First-principles data

Compound  Space group  Case  Theory  Remark  Result
C (carbon)  Fd-3m, no. 227  (B_{C} + Mg_{C}) complex, charge 0, spin 1/2, about Cs symmetry, nucleus: C with 4 C at 1.48 to 1.55 Å, 1.48 Å from the atom with the most spin  DD-PBE0 on HSE06 geometries  -  ¹³C isotropic hyperfine parameter a_iso -15.4 MHz; axial component b of the carbon-13 hyperfine tensor (A∥ = a + 2b) 1.46 MHz; spin density integrated over the atom's Voronoi cell 0.001 electrons
zinc-blende carborundum  -  vanadium replacing Si, 3C polytype, charge -1, spin 1, about Td symmetry, nucleus: C with 4 Si at 1.88 to 1.90 Å, 3.61 Å from the atom with the most spin, mean of 12 alike  r2SCAN on HSE06 geometries  in a test radical the isotropic part was over 25% off the all-electron value  ¹³C isotropic hyperfine parameter a_iso 0.04 MHz; axial component b of the carbon-13 hyperfine tensor (A∥ = a + 2b) 0.40 MHz
zinc-blende gallium monoarsenide  F-43m, no. 216  (C_{As} + Ga_{As}) complex, charge 0, spin 1/2, about Cs symmetry, nucleus: C with 4 Ga at 1.98 to 2.07 Å, part of the defect, 4.34 Å from the atom with the most spin  DFT-HSE06  probably depends on the cell's size  ¹³C isotropic hyperfine parameter a_iso -0.98 MHz; axial component b of the carbon-13 hyperfine tensor (A∥ = a + 2b) 0.17 MHz; spin density integrated over the atom's Voronoi cell -0.002 electrons; p-projected spin magnetization within the atom's PAW sphere -0.001 electrons
m-hafnium(IV) oxide  -  (C_{O} + Mg_{Hf}) complex, charge -1, spin 1/2, on the O site with 3 Hf at a mean 2.08 Å, about C1 symmetry, nucleus: C with 1 O at 1.39 Å, 2 Hf at 2.21 to 2.47 Å and 1 Mg at 2.34 Å, part of the defect and with the most spin  r2SCAN on HSE06 geometries  this charge is never the stable one; in a test radical the isotropic part was over 25% off the all-electron value  ¹³C isotropic hyperfine parameter a_iso 124 MHz; axial component b of the carbon-13 hyperfine tensor (A∥ = a + 2b) 61.9 MHz
alpha-Al2O3  R-3c  C on Al's site next to La on Al's site, charge 0, spin 1/2, about C1 symmetry, nucleus: C with 3 O at 1.34 to 1.42 Å, part of the defect and with the most spin  PBEsol on HSE06 geometries  -  ¹³C isotropic hyperfine parameter a_iso 622 MHz; axial component b of the carbon-13 hyperfine tensor (A∥ = a + 2b) 67.5 MHz; spin density integrated over the atom's Voronoi cell 0.640 electrons
germanium-I  -  (C_{Ge} + V_{Ge}) complex, at the measured lattice, charge -1, spin 1/2, about Cs symmetry, nucleus: C with 3 Ge at 1.99 to 2.00 Å, part of the defect and with the most spin  DD-PBE0 on HSE06 geometries  sensitive to the k-mesh  ¹³C isotropic hyperfine parameter a_iso 59.1 MHz; axial component b of the carbon-13 hyperfine tensor (A∥ = a + 2b) 40.0 MHz; spin density integrated over the atom's Voronoi cell 0.454 electrons